crystal	space group	case	theory	remark	result
Hf2ZrN2	R3m	-	PBEsol	-	electronic density of states near the Fermi level (within about 0.4 eV) 0.455 states/eV per atom
Rh3Ga4	R-3m	neutral vacancy on the Rh sublattice (V_Rh) (14-fold site), 28-atom cell	mBEEF	-	electronic density of states near the Fermi level (within about 0.4 eV) 0.433 states/eV per atom
SrPt2Zn3	P6/mmm	-	TM	-	electronic density of states near the Fermi level (within about 0.4 eV) 0.377 states/eV per atom
HfZr2Se2Te4	P1	-	MGGAC	-	electronic density of states near the Fermi level (within about 0.4 eV) 0.136 states/eV per atom
Zr2CuS4	I41/amd	neutral vacancy on the Cu sublattice (V_Cu), 28-atom cell	r2SCAN	-	electronic density of states near the Fermi level (within about 0.4 eV) 0.351 states/eV per atom
PdNi2Ge2Si	P4mm	neutral Pd vacancy, 24-atom cell	optPBE-vdW	-	electronic density of states near the Fermi level (within about 0.4 eV) 0.475 states/eV per atom
ZnCu3S4	P-43m	-	PBEsol	-	electronic density of states near the Fermi level (within about 0.4 eV) 0.662 states/eV per atom; max. Γ phonon freq. (computed cell) 319.3 cm-1
TiCo2NiSi2	Pmn21	neutral vacancy on the Co sublattice (V_Co) (4-fold site), 24-atom cell	HSE06	-	electronic density of states near the Fermi level (within about 0.4 eV) 0.390 states/eV per atom
La4SbN2	P21/m	neutral vacancy on the Sb sublattice (V_Sb), 28-atom cell	PBEsol	-	electronic density of states near the Fermi level (within about 0.4 eV) 0.705 states/eV per atom
ZnAl	P4/nmm	neutral antisite Zn on the Al sublattice (Zn_Al), 32-atom cell	HLE17	doubtful	electronic density of states near the Fermi level (within about 0.4 eV) 0.357 states/eV per atom
MgTa3B8	P6/mmm	-	HSEsol	-	electronic density of states near the Fermi level (within about 0.4 eV) 0.193 states/eV per atom
SrHfIr2Al	I-4m2	-	MS1	-	electronic density of states near the Fermi level (within about 0.4 eV) 0.503 states/eV per atom
Ta7Cr	R-3m	neutral B in an interstitial position (B_i), 32-atom cell	v2-sregTM	-	electronic density of states near the Fermi level (within about 0.4 eV) 1.125 states/eV per atom
Si6GeSn5	Cm	-	AM05	-	electronic density of states near the Fermi level (within about 0.4 eV) 0.120 states/eV per atom
Ir2ZnGa	Fm-3m	In atom occupying a Ga lattice site (In_Ga), 1 in 8	PBEsol	-	electronic density of states near the Fermi level (within about 0.4 eV) 0.319 states/eV per atom
CoWP2	P63/mmc	Cu atom occupying a Co lattice site (Cu_Co), 1 in 8	PBEsol	-	electronic density of states near the Fermi level (within about 0.4 eV) 0.373 states/eV per atom
BiSb2GaTe6	Cm	neutral vacancy on the Te sublattice (V_Te) (site 5 of 6), 30-atom cell	HISS	doubtful: the average over energy may be far from the value at the Fermi level itself, and can even change the other way	electronic density of states near the Fermi level (within about 0.4 eV) 0.120 states/eV per atom
Ni2AuGa	P4/mmm	neutral vacancy on the Au sublattice (V_Au), 32-atom cell	HSE12	-	electronic density of states near the Fermi level (within about 0.4 eV) 0.275 states/eV per atom
Hf8C5N3	R-3m	neutral vacancy on the C sublattice (V_C) (site 1 of 3), 32-atom cell	HSE06	-	electronic density of states near the Fermi level (within about 0.4 eV) 0.190 states/eV per atom
ZrTi2PdO	I4/mcm	-	r2SCAN	-	electronic density of states near the Fermi level (within about 0.4 eV) 0.762 states/eV per atom
ordered Sn1.5Ge3.5C	Cm	Si atom occupying a Sn lattice site (Si_Sn) (site 1 of 3), 1 in 9	PBEsol	-	electronic density of states near the Fermi level (within about 0.4 eV) 0.178 states/eV per atom
L12 Pt3Sn	Pm-3m	-	BLYP	-	electronic density of states near the Fermi level (within about 0.4 eV) 0.331 states/eV per atom
ZrW2MoS8	Cm	neutral Li interstitial, 24-atom cell	HSE03	doubtful: the cells may differ in a second way, such as a distortion that only some of them made, so their differences needn't come from the stated change	electronic density of states near the Fermi level (within about 0.4 eV) 0.143 states/eV per atom
Nb3Ru7Ir2	P-4m2	neutral vacancy on the Ru sublattice (V_Ru) (site 1 of 4), 48-atom cell	HSE12s	-	electronic density of states near the Fermi level (within about 0.4 eV) 0.800 states/eV per atom
Mg3Au4Sn	Im-3m	Ga atom occupying a Sn lattice site (Ga_Sn), 1 in 4	r²SCAN+SOC	-	electronic density of states near the Fermi level (within about 0.4 eV) 0.274 states/eV per atom
Nb4IrPd3Si4	Pm	Ga atom occupying a Si lattice site (Ga_Si) (site 4 of 4), 1 in 8	optB88-vdW	-	electronic density of states near the Fermi level (within about 0.4 eV) 0.529 states/eV per atom
Hf2MnRh	P4/mmm	-	r²SCAN+rVV10	-	electronic density of states near the Fermi level (within about 0.4 eV) 0.341 states/eV per atom
La2Ta2O5Se2	I4/mmm	-	PBEsol	-	electronic density of states near the Fermi level (within about 0.4 eV) 0.336 states/eV per atom; GH 60.50 GPa; Young's modulus (Voigt–Reuss–Hill average) 156.2 GPa; c11 281.5 GPa; c12 98.04 GPa; c13 61.46 GPa
Sr5Bi3O	Fmmm	neutral antisite Sr on the Bi sublattice (Sr_Bi) (site 1 of 3), 36-atom cell	PBEsol	doubtful: the average over energy may be far from the value at the Fermi level itself, and can even change the other way	electronic density of states near the Fermi level (within about 0.4 eV) 0.283 states/eV per atom
HfZrCS	P63mc	neutral native Zr interstitial (Zr_i), 32-atom cell	HSEsol	-	electronic density of states near the Fermi level (within about 0.4 eV) 0.245 states/eV per atom
NiAg2Al5	R3m	Au atom occupying an Ag lattice site (Au_Ag) (next to 6 Ag and 6 Al), 1 in 8	HSE06	-	electronic density of states near the Fermi level (within about 0.4 eV) 0.305 states/eV per atom
Sr4Hf2Ti2O11	Pm	-	r2SCAN	-	electronic density of states near the Fermi level (within about 0.4 eV) 0.224 states/eV per atom; ΔH_mix relative to Sr4Ti4O11 (Pmm2) and Sr4Hf4O11 (Pmm2) 17.87 meV atom⁻¹